First-principles data

- InBiS3 (Pnma, No. 62): r²SCAN+rVV10 E_f -0.62 eV/atom
- TiSc2B5C (Amm2, No. 38): r²SCAN+rVV10 atomic volume 9.1 A^3/atom